First-principles data

triclinic Mg8Rh2Au [No. 2], neutral vacant magnesium site (next to 1 Au, 6 Mg and 3 Rh), 33-atom host supercell, chemical potentials taken from the elemental phases by DFT-PBEsol → formation energy 1.1 eV
monoclinic Li3H3N2 [No. 6] by r2SCANh → theoretical widest gap near the Fermi level 3.201 eV, theoretical gap between filled and empty levels 3.201 eV
orthorhombic Fe2Pd6Cu [No. 69] by DFT-PBEsol → density of states within about 0.2 eV of the Fermi level 0.833 states/eV per atom, spin polarisation near the Fermi level -63.23 %, largest spin moment on one atom 3.214 μB
Pd4Ag2Cu3 [C2/m] by r2SCAN+SOC → density of states within about 0.4 eV of the Fermi level 0.485 states/eV per atom